Task: estimate the binary-encounter-Bethe (BEB) theory on G0W0 levels//ωB97X-D3(BJ) result for gaseous Ga(OMe)2 (name: dimethoxogallium) (remark: this method missed its lab check).
Answer: peak total electron-impact ionisation cross-section 13.0 Å²

Q: What does r2SCAN give for a Si dangling bond (backed by two Si and one Ge, a centre of the Pb family) near the interface of SiO₂ on strained Si₀.₇₅Ge₀.₂₅(001), lattice-matched in-plane to Si (0.9 Å into the Si0.75Ge0.25 from interface 1, total charge -1, reaction: Si-H → bare Si + H in a nearby bond) (remark: one path at one site in one model; the bonds that change differ from those named; the products have a lower arrangement; the same calculation in HSE06 missed its lab check)?
A: The energy of the final state relative to the neutral passivated site alone and an electron at the conduction edge of Si0.75Ge0.25 is 2.60 eV.

Q: What does r2SCAN give for InN (indium mononitride) (P6₃mc, hexagonal) (hexagonal wurtzite, shear plane (101̄0), shear direction [1̄21̄0], cell otherwise free to deform) (remark: this method missed its lab check)?
A: The theoretical shear strength at the first true-stress peak is 9.08 GPa and the ratio of ideal shear strength to shear modulus is 0.161.

Task: estimate the r2SCAN result for an Ge atom occupying an Ta site in amorphous Ni₅₀Ta₅₀ (mean of the per-site values) (remark: not checked against measurements; a learned potential made the glass; only 2 sites gave a value).
Answer: substitution energy with bulk Ge and bulk Ta as reference states -0.56 eV